Calculated properties

Q: What does DFT-r2SCAN give for intermetallic Co2Al9 [#14]?
A: The rms displacement of Co along the a axis at 298 K is 0.060 Å, the root mean square displacement (RMSD) of Co along the crystallographic b axis at 298 K is 0.060 Å, the rms vibrational amplitude of cobalt in the c direction at 298 K is 0.061 Å, the rms displacement of Al along the a axis at 298 K is 0.085 Å, the root mean square displacement (RMSD) of Al along the crystallographic b axis at 298 K is 0.084 Å and the rms vibrational amplitude of aluminum in the c direction at 298 K is 0.083 Å.